Calculations on H-terminated diamond(111) with a Zr$_{5}$Si$_{3}$ overlayer with r²SCAN yield an interfacial energy γ of 0.69 J/m2.

With r2SCAN+rVV10 with HSE06 band edges, we obtain for an InSb(100) (F-43m)/ZnSb$_{2}$O$_{6}$(100) (P4$_{2}$/mnm) heterostructure a valence band offset (film relative to the substrate) of 2.55 eV and a conduction band offset (film relative to the substrate) of -0.17 eV.